Calculated properties

Crystal & Space group & Method & Result \\
\hline
Heusler LaAu2In & - & PBE & mean atomic volume 23.8 Å³/atom \\
tetragonal thorium orthosilicate & I41/a, No. 88 & r²SCAN & computed smallest valence-to-conduction band separation at the same k-point 5.36 eV \\
tetragonal Ac3CmSb4 & I4/mmm, No. 139 & r²SCAN & formation energy from the elements -1.41 eV atom⁻¹ \\
monoclinic lithium vanadium oxide LiV4O8 & C2/m, No. 12 & r2SCAN+U & calculated density 4.00 g/cm^3; decomposition energy (negative if stable) 55 meV atom⁻¹; Fermi-level density of states 0.09 per eV per atom \\